HSE06 predicts that ScTe5 (space group Cmcm, No. 63) has a computed band gap of 0.00 eV.

HSE06 predicts that CdAlAsS (space group R3m) has a computed band gap of 2.10 eV.

HSE06 predicts that RbPt4O8 (space group R-3m) has a computed band gap of 0.00 eV.

r2SCAN+rVV10 predicts that Cs2SnTe2Se (space group C2/m, No. 12) has a computed band gap of 1.74 eV.